{"compound": "CdIn2GeN4", "space_group": "I-4, No. 82", "method": "r2SCAN+rVV10", "enthalpy of formation [eV per atom]": -0.1}